First-principles data

Q: What does RPBE//rev-vdW-DF2 give for the elementary step SiHN(C(CH3)(NCH3))(CH3)* → SiH* + Me-amd* on CoSi2(110) with mixed Co/Si termination (Me-amd: N,N'-dimethylacetamidinate) (remark: the barrier may be too low, as DFT didn't follow the whole path; an earlier saddle may be higher)?
A: The E_a from the adsorbed reactant is 0.22 eV.

Task: estimate the PBEsol on HSE06 geometries result for a Mn substitutional on Ga paired with a Sc substitutional on Ga (Mn_Ga–Sc_Ga) in gallium(III) nitride (charge -1, spin 5/2, about Cs symmetry, nucleus: Ga with 4 N at 1.90 to 1.96 Å, 3.18 Å from the atom with the most spin, mean of 2 alike).
Answer: ⁶⁹Ga nuclear quadrupole coupling eQV_zz/h -11.9 MHz and Voronoi atomic spin population ρ 0.015 electrons

Task: estimate the harmonic transition-state theory on optB88-vdW//rev-vdW-DF2 result for the reaction Ir(EtCp)(CO)2* → Ir(cyclo[C(CHCH3)CHCHCHCH])(CO)2* + H* on Ir(111) precovered with 5.6 NH per nm² (1.61 nm² cell) (remark: the same calculation in rev-vdW-DF2 missed its lab check on clean surfaces' barriers; the layer rearranges into a higher form than its reference, and a lower one may exist; an adsorbate's ring lies on the surface, and has nearly left its metal; the layer has a lower arrangement that the search missed; the search may have missed a lower arrangement of the layer; may be too fast, as any rise to the separated fragments isn't counted).
Answer: log10(k_1/s⁻¹), forward step, T = 200 °C 6.8, log10(k_1/s⁻¹), forward step, T = 300 °C 7.8 and log10(k_1/s⁻¹), forward step, T = 400 °C 8.6

Task: estimate the HSE06 (partly with r2SCAN force constants) + T-matrix result for Se at a substitutional site (Se_Si) in silicon (charge +2) (remark: not checked against measurements; from a small supercell, whose images affect the defect strongly).
Answer: lowest-lying phonon scattering resonance frequency, phase-shift derived, sharp or broad 7.1 THz

Task: estimate the r²SCAN result for a Zr substitutional on Al paired with interstitial N (Zr_Al–N_i) in aluminum nitride (charge -2, Cs symmetry, local vibrational mode: the highest of 3).
Answer: harmonic ¹⁴N → ¹⁵N isotope shift for the defect N atom -3.5 1/cm and Δω_harm (¹⁴N → ¹⁵N, one N at 2.28 Å from the defect N) -27.1 1/cm

Q: What does rev-vdW-DF2 give for hydrogenation of the surface acac ligand to Hacac* by H2O2*, leaving OOH*, on Pt(111) (Hacac: acetylacetone (enol), acac: acetylacetonate)?
A: The O-H bond length in the transition state (breaking bond) is 1.16 Å, the oxygen-hydrogen distance in the activated complex (bond being formed) is 1.29 Å, the magnitude of the imaginary frequency at the transition state in the rigid-slab approximation is 416 1/cm, the q_Bader(ads) at the TS is -0.36 e and the ZPE correction to the forward barrier is -0.07 eV.

Task: estimate the r²SCAN result for a Si dangling bond (backed by two Si and one Ge) with added F near the interface of SiO2 on Si0.5Ge0.5(001) strained to Si (0.8 Å into the Si0.5Ge0.5 from interface 2) (remark: one site in one model; the site was built around H, so may be tight; a lower structure may be missing; not checked against measurements).
Answer: binding energy E_b referenced to an isolated F atom, positive for a bound state, with the defect charge unchanged at 0 5.67 eV, binding energy of F in the p-type limit (E_F at the Si0.5Ge0.5 VBM, free-atom reference, positive if bound) 5.67 eV, BE w.r.t. free F atom (positive = bound, midgap E_F in Si0.5Ge0.5) 5.66 eV and binding energy relative to an isolated F atom with the Fermi level at the conduction band minimum of Si0.5Ge0.5 (positive = bound) 5.45 eV

Task: estimate the r²SCAN result for tungsten in Pm-3n (A15 structure, in tension along [110], other stresses relaxed) (remark: past the first instability in r2SCAN).
Answer: minimum eigenvalue of the acoustic tensor at 17.5% tensile strain 31.8 GPa

Q: What does HSE06 on r2SCAN geometries give for MgZnO2:Nb (space group Pmc2₁) with Nb substituting 6.25% of Mg, [Nb_Mg] = 1.3×10²¹ cm⁻³ (ordered alloy, periodic array of neutral dopants, at the undoped r2SCAN lattice, no spin-orbit coupling) (remark: this method missed its lab check)?
A: The Fermi energy E_F above the valence-band maximum (VBM) is 4.821 eV, the increase in the optical absorption threshold energy is 0.986 eV, the electron conductivity effective mass is 0.482 m_0 and the ħω_p is 1.95 eV.

Task: estimate the r2SCAN+rVV10 result for the etch step (*N)(*O)2Si(NH2) + HCl(g) → (*N)(*O)SiCl(NH2) + *OH (HCl breaking the Si-O back bond) on a-Si2N2O (1.7 NH2 nm⁻², 3.4 OH nm⁻², 3.4 NH nm⁻²) (at the Si that starts bonded to O at 1.63, O at 1.64, N at 1.71 and N at 1.72 Å, whose 1.63 Å bond breaks, 1.18 nm² cell) (remark: one patch of a glass that a learned potential made; one site of one small amorphous model; the saddle covers only a later part of the step; the surface is metastable, as it has a lower form).
Answer: μ_⊥(TS) − μ_⊥(initial surface) per cell, positive toward the vacuum -0.28 e Å, q_Hirshfeld(reacting O, TS) -0.19 e, q_Hirshfeld(reacting Si, TS) 0.51 e, q_Hirshfeld(reacting Cl, TS) -0.18 e and q_Hirshfeld(reacting H, TS) 0.16 e

Task: estimate the HSE result for a Co substitutional on Ti (Co_Ti) in anatase titania in I41/amd (charge 0, spin 1/2, about C2v symmetry, nucleus: O with 2 Ti at 1.90 to 1.98 Å and 1 Co at 1.91 Å, 1.91 Å from the atom with the most spin, mean of 2 alike) (remark: a lower, rearranged state exists).
Answer: ¹⁷O principal hyperfine coupling constant (smallest in magnitude) -0.11 MHz, principal component of A(¹⁷O) with the second-largest magnitude -0.34 MHz, oxygen-17 hyperfine interaction tensor eigenvalue farthest from zero 12.5 MHz and core contribution to the ¹⁷O Fermi contact term -4.94 MHz

Q: What does ωB97M-V/SMD//B3LYP-D4 give for the aqueous reaction Zr(OSiH3)2(OH)-OSiH3 + HCl (Zr–O cleavage, Zr silicate cluster model) (3 further explicit waters, etchant at 1 mol/L, its parts already together, a path on which the metal first binds the new group) (remark: this method missed its lab check; includes the metal's uptake of water; the metal may hold too few waters; forms with a further bridge, which can be much lower, were left out)?
A: The Gibbs free energy change from the separated reactants to the product complex at 25 °C is -43.8 kJ mol⁻¹.